r²SCAN+rVV10 run on adsorbate-free CuO(111), top Cu atom (originally bonded to 3 O) carrying 2 Cl and 1 NH3 (the surface has 2 H on its O atoms), simulation cell with a 1.39 nm² cross-section parallel to the surface (remark: a state may be metastable; r2SCAN+rVV10 distorts this crystal's cell) finished: Bader charge of the Cu atom = 0.71 e, total Bader charge of the ligands = -1.03 e, outward displacement of the Cu atom = 2.14 Å, number of the Cu atom's remaining bonds to the surface = 0
RPBE run on Co substituting for Ni at the coincidence interface of NiAl(110) with Ta-terminated WC-type TaN(0001), one solute per 1.51 nm² of interface, lattice-matched at 13:20 surface cells with a 16.1° twist, mismatch strain of 1.5% and -0.6% taken up by TaN (remark: the same calculation in r2SCAN missed its lab check; an idealized interface, with no sites tried inside the TaN; the conductor would break within itself first) finished: Rice-Wang change in the work of separation per solute atom (negative if embrittling) (solute on the TaN fracture surface) = 0.76 eV
rev-vdW-DF2 run on Ge(111), with one H on each top Ge atom, ordered monolayer of the alkyne C8H6 (Ge-H* + R-C≡CH → Ge-CH=CHR*, R = phenyl), 4.81 molecules per nm², 2 per cell (remark: this kind of calculation missed its lab check; such changes were mostly too negative) finished: change in work function on coating (the step in the vacuum level, with no band bending) = -1.00 eV
DFT (r2SCAN) run on Ga/V co-doped tetragonal HfO₂ (P42/nmc) with 9.38% Ga and 9.38% V on the cation sites, relaxed lattice parameters and positions (zero stress), one Hf₂₆Ga₃V₃O₆₄ SQS, no configurational averaging (remark: not checked against measurements; the tetragonal cell is distorted, and is tetragonal only on average) finished: calculated band gap (counting any defect levels) = 2.4 eV
hybrid DFT (HSE06) run on α-Al₂O₃, substitutional Rh on the Al site, charge -2, spin 1, about C3 symmetry, nucleus: Al with 6 O at 1.78 to 2.00 Å, 3.59 Å from the atom with the most spin, mean of 3 alike finished: quadrupole coupling eQVzz/h of ²⁷Al = -6.51 MHz, field-gradient asymmetry η = 0.40, net spin on the atom (in its Voronoi cell) = 0.002 electrons, net p spin on the atom (in its PAW sphere) = 0.001 electrons, net d spin on the atom (in its PAW sphere) = 0.001 electrons
harmonic transition-state theory on rev-vdW-DF2 run on reaction SiH4* + F* → SiH3* + HF* on Si-terminated PtSi(011) (axes b < a < c) precovered with 5.1 F per nm², 1.58 nm² of surface per periodic cell (remark: this method missed its lab check on clean surfaces' barriers; the barrier may be too high, as the path starts above the reactants' lowest state) finished: log10 of the backward rate constant in s⁻¹ (300 °C, per site at unit coverages) = -0.2
HSE06 on r²SCAN geometries run on amorphous oxide of In and Zn in the atomic ratio 1:2, O atom (bonded to 1 In and 3 Zn; 2.67 Å from the defect) at an O vacancy holding one H (charge -1; as H on metal; the missing O was bonded to 2 In and 2 Zn; nearest metals In at 1.9 Å, Zn at 2.1 Å, Zn at 2.1 Å, In at 2.2 Å and Zn at 3.5 Å) (remark: such values missed their lab check; a learned potential made the glass; it may ionize in a larger cell; metals trap two of the electrons, and in HSE06 such forms are almost never as stable as charge +1) finished: quadrupole coupling C_Q of ¹⁷O = -4.44 MHz
r²SCAN on HSE06 geometries run on cubic Y₂O₃, complex of substitutional N on the O site and a H interstitial, charge -1, spin 1/2, about C1 symmetry, nucleus: O with 4 Y at 2.22 to 2.29 Å, 2.25 Å from the atom with the most spin (remark: this charge is never the stable one; in a test radical the isotropic part was over 25% off the all-electron value) finished: isotropic ¹⁷O hyperfine coupling a = -15.9 MHz, axial ¹⁷O hyperfine coupling b (A∥ = a + 2b) = -3.68 MHz
DFT (r2SCAN) run on Cu (space group Fm3̄m), one-dimensional strain normal to (100), laterally clamped (remark: past the first instability in r2SCAN) finished: volume change (at 15% tensile strain) = 15.0 %
DFT (PBEsol) run on Ruddlesden-Popper Ca5Zr4O13, stress-free, space group Cmc21, the ideal Ruddlesden-Popper cell's axes a ≤ b finished: lattice constant a = 4.009 Å, lattice constant b = 4.009 Å, lattice constant c = 35.655 Å, volume per formula unit = 286.35 Å³
DFT (r2SCAN) run on amorphous oxide of In and Zn in the atomic ratio 1:1, In atom (bonded to 6 O; 3.17 Å from the defect) at interstitial H (charge +1; as a hydroxyl; nearest metals Zn at 2.5 Å, Zn at 2.5 Å, In at 2.7 Å, In at 3.0 Å and In at 3.0 Å) (remark: not checked against measurements; a learned potential made the glass; without the cell's charged background, about 0.2 eV higher per unit of positive charge; with the core hole its sign may differ) finished: initial-state In 1s binding-energy shift (relative to its element's mean in the defect-free film) = 0.13 eV, initial-state In 1s binding-energy shift (relative to the same atom without the defect) = 0.00 eV
DFT (PBEsol) run on tetragonal (P42/nmc) phase of HfO₂ with cation-site Al on 6.25% of cation sites and anion-site H on 3.12% of anion sites, relaxed lattice parameters and positions (zero stress), one Hf₃₀Al₂O₆₂H₂ SQS, no configurational averaging (remark: not checked against measurements; the tetragonal cell is distorted, and is tetragonal only on average; the cell is held, and may deform if free) finished: mean optical permittivity = 5.08
HSE06 (partly with r²SCAN force constants) + T-matrix and Boltzmann transport run on 4H-SiC, substitutional Al on the C site, 4H, hexagonal C site, q=+4, 1 unpaired e⁻, Al in a vacancy–interstitial-like position, 1·10²⁰ defects per cm³, free-carrier scattering neglected (remark: the same calculation in r2SCAN missed its lab check on dopants that give free carriers; leaves out scattering by the defect's spin or reorientation; rough, as its electronic state depends on the k-points) finished: mean phonon-defect scattering rate from the mass change alone (2 THz) = 0.021 ns⁻¹, mean phonon-defect scattering rate from the mass change alone (3 THz) = 0.11 ns⁻¹, mean phonon-defect scattering rate from the mass change alone (4 THz) = 0.38 ns⁻¹, mean phonon-defect scattering rate from the mass change alone (6 THz) = 2.5 ns⁻¹, mean phonon-defect scattering rate from the mass change alone (8 THz) = 16 ns⁻¹, mean phonon-defect scattering rate from the mass change alone (12 THz) = 11 ns⁻¹
HSE06 on r²SCAN geometries run on amorphous mixed oxide of indium, gallium and zinc in the atomic proportions 1:4:1, Zn atom (bonded to 5 O; 3.78 Å from the defect) at interstitial H (charge -1; as a hydroxyl; nearest metals Ga at 2.5 Å, In at 2.7 Å, In at 2.8 Å, In at 3.2 Å and Ga at 3.2 Å) (remark: such values missed their lab check; a learned potential made the glass; metals trap two of the electrons, and in HSE06 such forms are almost never as stable as charge +1) finished: quadrupole coupling C_Q of ⁶⁷Zn = -30.0 MHz
transition-state theory with Eckart tunneling on r²SCAN-D4//ωB97X-D3(BJ) run on IrH(PF₃)₃ + CH₃OH → IrH₂(CH₃O)(PF₃)₃ (gas phase, oxidative addition) (remark: the same calculation in ωB97M-V missed its lab check on rates; in ωB97M-V at 300 °C it's limited by the product's own Gibbs energy, so only an upper bound; a species has a lower, rearranged form; needs a change of spin, so may be far slower; may be far slower at low pressure; a path in another spin may be far faster; strong spin-orbit coupling is left out; a species is a high-lying triplet, not what would really form) finished: log10 of the rate constant in cm³ molecule⁻¹ s⁻¹ (100 °C, singlet path, high-pressure limit) = -43.3, log10 of the rate constant in cm³ molecule⁻¹ s⁻¹ (200 °C, singlet path, high-pressure limit) = -37.0, log10 of the rate constant in cm³ molecule⁻¹ s⁻¹ (300 °C, singlet path, high-pressure limit) = -32.8, log10 of the rate constant in cm³ molecule⁻¹ s⁻¹ (400 °C, singlet path, high-pressure limit) = -29.9
HSE06 on r²SCAN geometries run on amorphous mixed oxide of indium, gallium and zinc in the atomic proportions 1:3:2, Ga atom (bonded to 4 O; 3.32 Å from the defect) at interstitial H (charge -1; as H on metal; nearest metals Ga at 1.8 Å, In at 1.9 Å, Ga at 3.1 Å, Ga at 3.3 Å and Ga at 3.3 Å) (remark: such values missed their lab check; a learned potential made the glass; usually not the lowest form at this charge; includes a lasting rearrangement of the glass) finished: quadrupole coupling C_Q of ⁷¹Ga = -9.6 MHz